Task: estimate the r²SCAN+rVV10 on r²SCAN geometries result for an extra Ru atom in amorphous SiBCN with 8% H (charge +4, Fermi level at mid-gap, mean over cells' lowest sites) (remark: not checked against measurements; the glass is a bond-switching model; the guest binds to a flaw of the glass in some cells; the glass settled further in some cells; charge or spin leaves the guest in some cells).
Answer: insertion energy relative to bulk Ru 6.19 eV and formation energy with μ_Ru set to the energy of an isolated Ru atom -0.48 eV

Task: estimate the DFT (PBEsol) result for Y_Al-V_Al in alpha-Al2O3 (#167) (in the lowest form on its migration path) (remark: a rival form or path lies close; not checked against measurements).
Answer: lowest principal value of the elastic dipole tensor for q = -3, E_F = E_VBM (positive = expansive) 3.1 eV, middle principal elastic dipole moment at charge -3, Fermi level at VBM (sign convention: positive expands the crystal) 38.2 eV and most positive principal value of the elastic dipole tensor for charge state -3, Fermi level pinned at the VBM (positive for an expansive defect) 38.2 eV

Task: estimate the DFT (r2SCAN) result for a Ga atom (bonded to 4 O; 3.65 Å from the defect) at an O vacancy (charge +2; the missing O was bonded to 1 Ga and 3 Zn; nearest metals Zn at 2.2 Å, Ga at 2.5 Å, Zn at 2.6 Å, Zn at 2.7 Å and Zn at 3.4 Å) in amorphous 1:3:6 indium-gallium-zinc oxide (remark: such values missed their lab check; a learned potential made the glass).
Answer: ⁷¹Ga QCC (C_Q) -17.7 MHz and quadrupolar asymmetry parameter η_Q 0.45

Q: What does RPBE//rev-vdW-DF2 give for CO adsorbed on Ru(10-15) (remark: the same calculation in rev-vdW-DF2 missed its lab check on binding energies)?
A: The Gibbs free energy change on adsorption (harmonic) at 200 °C and 10 Pa is -0.21 eV, the Gibbs free energy change on adsorption (harmonic) at 300 °C and 10 Pa is 0.04 eV and the Gibbs free energy change on adsorption (harmonic) at 400 °C and 10 Pa is 0.29 eV.

Q: What does rev-vdW-DF2 give for the reaction [ScCl3]2(g) → 2 ScCl3(s) (remark: this method missed its lab check, putting depositions too far uphill)?
A: The electronic energy of reaction is -2.75 eV, the reaction free energy at 200 °C with each gas at 1 bar is -1.50 eV, the reaction free energy at 300 °C with each gas at 1 bar is -1.25 eV and the reaction free energy at 400 °C with each gas at 1 bar is -1.01 eV.

Q: What does optB88-vdW//r²SCAN+rVV10 give for the reaction [O]* + MoCl5 → Cl* + [O]MoCl4 at a full inhibitor layer of butanoic acid (bound by nPrCOOH → C4H7O* + O* + ½ H2; 4.0 per nm²) on bare W(110) surface (1.48 nm² cell) (remark: not checked against measurements; an unconfirmed saddle)?
A: The apparent activation energy relative to the separated reactants is -1.28 eV and the energy barrier with respect to the adsorbed state is 0.08 eV.

Task: estimate the B3LYP-D4/C-PCM result for the transition state in the aqueous cleavage of the Si-H bond of Si(SiH3)3-H (a cluster model of silicon) by HF (3 further explicit waters, etchant at 1 mol/L, direct path with no adduct; at this point: Si-F forms, Si-H breaks and 4 H transfers).
Answer: distance between the central Si and the leaving H 1.811 angstrom, imaginary frequency (absolute value) 539 cm-1, length of the forming Si–F bond 1.768 angstrom and angle between the incoming and leaving groups at the reaction center 175 °

Task: estimate the r²SCAN-D4//ωB97X-D3(BJ) result for the gas-phase ion-pair formation e⁻ + MnH → Mn⁺ + H⁻ + e⁻ (remark: not checked against measurements; a ground state's spin is unsure).
Answer: thermochemical threshold at 0 K 8.31 eV